formula & symmetry & case & functional & remark & formation energy [eV] \\
\hline
TaZrCu & I4mm & neutral Ta-on-Zr antisite, 27-atom cell, from the pure elements & r²SCAN & - & 0.36 \\
Pd-Au compound PdAu & R-3m, No. 166 & neutral interstitial H, gold-rich, 32 atoms/cell & GGA-PBE & doubtful: it includes the strain energy of another functional's geometry & -0.03 \\
RhPtO4 (rhodium platinum oxide) & Cmmm, No. 65 & neutral antisite Rh on the Pt sublattice, 24-atom cell, chemical potentials of the pure elements & DFT-LDA & doubtful: it includes the strain energy of another functional's geometry & -1.15 \\
SiGe7 & Cm, No. 8 & neutral vacancy on the Si sublattice, silicon-rich, 32 atoms/cell & GGA-PBE & - & 2.03 \\
copper aluminum telluride & R3m, No. 160 & neutral interstitial Li, 28-atom cell, chemical potentials of the pure elements & GGA-PBEsol & - & -0.51 \\
Ge5Si3 & R3m & neutral Si vacancy (site 3 of 3), 32-atom cell, Si-rich & r²SCAN & doubtful & 2.55 \\
Ca2Pd3Ge (calcium palladium germanide) & R-3m, No. 166 & neutral antisite Pd on the Ge sublattice, 24-atom cell, chemical potentials of the pure elements & r²SCAN & doubtful: it includes the strain energy of another functional's geometry & 0.44 \\
Al3PAs2 & I-4m2, No. 119 & neutral vacancy on the P sublattice, 30-atom cell, chemical potentials of the pure elements & MS2 & doubtful: it includes the strain energy of another functional's geometry & 4.88 \\
MgCu2-type SrAl2 & Fd-3m, No. 227 & neutral vacancy on the Al sublattice, strontium-rich, 48 atoms/cell & GGA-PBEsol & doubtful & 0.87 \\
CdNiTiTe4 (cadmium nickel titanium telluride) & - & neutral vacancy on the Cd sublattice in a sheet, 28-atom cell, chemical potentials of the pure elements & GGA-PBE & - & 0.47 \\
AlB4N3P2 & Cm, No. 8 & neutral vacancy on the N sublattice (site 2 of 3), 30-atom cell, chemical potentials of the pure elements & optB88-vdW & doubtful: it includes the strain energy of another functional's geometry & 4.00 \\
spinel MgRh2O4 & Fd-3m & neutral Mg vacancy, 28-atom cell, from the pure elements & DFT-LDA & doubtful: it includes the strain energy of another functional's geometry & 4.95 \\
Sr3ZrTi2O9 & P-3m1 & neutral Sr vacancy (site 2 of 2), 30-atom cell, from the pure elements & revTPSS & doubtful: it includes the strain energy of another functional's geometry & 8.81 \\
Ga2Al3P5 & Cm & neutral P vacancy (site 1 of 5), 30-atom cell, from the pure elements & GGA-PBEsol & - & 3.74 \\
BiSb3Se6 & Cm, No. 8 & neutral interstitial O, 30-atom cell, chemical potentials of the pure elements & SevenNet-l3i5+D3(BJ) (machine-learned potential) & - & -0.65 \\
HfZrN2 (hafnium zirconium nitride) & P-6m2, No. 187 & neutral vacancy on the Zr sublattice, 36-atom cell, chemical potentials of the pure elements & GGA-PBE & doubtful: it includes the strain energy of another functional's geometry & 3.66 \\